Simulation summary

* ZrW3B4 [Pmm2]: PBEsol DOS near EF (about ±0.2 eV) 0.335 states/eV per atom, polycrystalline shear modulus in the Voigt-Reuss-Hill approximation 190.0 GPa, isotropic Young's modulus in the Voigt–Reuss–Hill (VRH) scheme 469.4 GPa, isotropic Poisson ratio (VRH) 0.235, polycrystalline longitudinal sound velocity 6.475 km/s, polycrystalline transverse sound velocity 3.809 km/s
* LaPtSn [P-6m2], -3.6% biaxial strain in the (11-20) plane: LDA DOS near EF (about ±0.2 eV) 0.470 states/eV per atom, avg. Fermi velocity vF 4.465 10⁵ m/s, average of the two in-plane principal stresses (tension taken as positive) -5.153 GPa